compound, symmetry, functional, remark, energy of mixing from ZrO2 and HfO2 in the P42/nmc structure [meV/atom]
hafnium zirconate, I41/a, hybrid DFT (HSE06), doubtful: it includes the strain energy of another functional's geometry, 0.736